Calculated properties

In2AlN3 (P3m1), S substituting for N (site 2 of 6), 1 in 18 | LAK (remark: doubtful: it includes the strain energy of another functional's geometry) | substitution energy E$_{sub}$ 0.79 eV
Ca$_{5}$SbZn$_{2}$ (Fmmm, #69), Va$_\text{Ca}$[0] (14-fold site), 32 atoms per supercell | DFT (r2SCAN) | DOS near E$_{F}$ (about ±0.4 eV) 0.799 states/eV per atom
MgZrF6 (Fm-3m), Bi substituting for Zr, 1 in 4 | HISS | theoretical largest eigenvalue gap in the neighborhood of the Fermi level 5.054 eV | theoretical energy separation between the highest filled and lowest empty states 1.992 eV | net spin magnetisation per cell 1 μ_B | max. atomic spin moment m$_{s}$ 0.241 μ_B
TaMo3 (P4/nmm), Ti substituting for Ta, 1 in 8 | hybrid DFT (HSE06) | substitution energy E$_{sub}$ 0.07 eV
α-Fe, Ta$_\text{Fe}$, 12.5% Ta-doped | PBEsol+DMFT | long-time d-shell moment in the paramagnet (maximum over sites) 1.980 μ_B | largest unscreened (instantaneous) d-shell local moment 2.428 μ_B
Cu$_{3}$Pt (I4/mmm, #139) | DFT (LDA) | DOS near E$_{F}$ (about ±0.2 eV) 0.332 states/eV per atom | mean Fermi velocity ⟨v$_{F}$⟩ 7.325 10⁵ m/s
CaNNi (P4$_{2}$/mmc, #131), Pd$_\text{Ni}$, 12.5% Pd-doped | r²SCAN+rVV10 | DOS near E$_{F}$ (about ±0.4 eV) 0.464 states/eV per atom
Ca$_{2}$MgNi$_{2}$ (Immm, #71) | DFT (PBEsol) | frequency of the lowest Γ-point optical mode (negative values denote imaginary frequencies) 131.5 cm^-1
AgAl$_{6}$ (I4/mmm, #139), Va$_\text{Al}$[0] (site 1 of 3), 35-atom supercell, Ag-rich conditions | hybrid DFT (HSE06) (remark: doubtful: it includes the strain energy of another functional's geometry) | E$_{f}$ 0.66 eV
CaMg$_{2}$O$_{4}$Zn (Pmm2, #25) | PET-OMAD-S+D3(BJ) (machine-learned potential) | V/N 10.2 Å³ per atom
AgPd$_{4}$ (001) surface (Immm, #71), d$_{slab}$ = 13.8 Å | HISS | electron work function 5.18 eV
AsAu$_{2}$PSr$_{2}$ (11$\bar{2}$0) surface (P$\bar{6}$m2, #187), d$_{slab}$ = 6.6 Å | hybrid DFT (HSE06) | VBM depth below vacuum 4.16 eV
NbSiC2 (Pmn21), neutral Nb vacancy, 32-atom cell | hybrid DFT (HSE06) | DOS near E$_{F}$ (about ±0.4 eV) 0.168 states/eV per atom
Cd$_{2}$MgSe$_{3}$ (C2/m, #12) | r²SCAN+rVV10 (remark: doubtful: it includes the strain energy of another functional's geometry) | formation energy -0.91 eV atom⁻¹
H$_{6}$NC$_{2}$OCl (P2$_{1}$/m, #11), Si$_\text{N}$, 1/4 substitution | HSE06+D3(BJ) | substitution energy E$_{sub}$ 3.57 eV
Mg7ZnO8 (R-3m) | DFT (r2SCAN) | theoretical largest eigenvalue gap in the neighborhood of the Fermi level 4.333 eV | theoretical energy separation between the highest filled and lowest empty states 4.333 eV
MoSi2-type Ti2Pd (I4/mmm), Mn substituting for Pd, 1 in 9 | hybrid DFT (HSE06) | DOS near E$_{F}$ (about ±0.4 eV) 0.503 states/eV per atom
CaGa$_{3}$Pd$_{2}$ (P6/mmm, #191), Ta$_\text{Ca}$, 1/6 substitution | hybrid DFT (HSE06) | DOS near E$_{F}$ (about ±0.4 eV) 0.317 states/eV per atom
Cu11Ga3 (Pm), In substituting for Ga (site 1 of 2), 1 in 6 | HSEsol | DOS near E$_{F}$ (about ±0.4 eV) 0.232 states/eV per atom
In5GaAs3Sb3 (Cm), neutral In vacancy (site 4 of 5), 36-atom cell, from the pure elements | DFT (PBEsol) | E$_{f}$ 2.40 eV
F$_{6}$MgSn (R$\bar{3}$, #148), Bi$_\text{Sn}$, 1/4 substitution | LAK (remark: doubtful: differences from other cells or methods may come from unequal k-meshes, smearings or other settings) | max. atomic spin moment m$_{s}$ 0.212 μ_B
YCo2SiP (I4mm), Ni substituting for Co, 1 in 10 | DFT (LDA) (remark: doubtful: it includes the strain energy of another functional's geometry) | substitution energy E$_{sub}$ 0.11 eV
thortveitite-type In$_{2}$O$_{7}$Si$_{2}$, Hg$_\text{In}$, 1/6 substitution | hybrid DFT (HSE06) | theoretical largest eigenvalue gap in the neighborhood of the Fermi level 2.959 eV | theoretical energy separation between the highest filled and lowest empty states 1.244 eV | net spin magnetisation per cell 1 μ_B | max. atomic spin moment m$_{s}$ 0.252 μ_B
TiCo2Se3 (P21/m) | GAM | total magnetic moment per atom 0.60 μB/atom